DFT results

Compound	Symmetry	Case	Theory	Workfunction [eV]
PdPtSb2	P-3m1	(10-10) surface, 7.1 Å film	LDA	4.8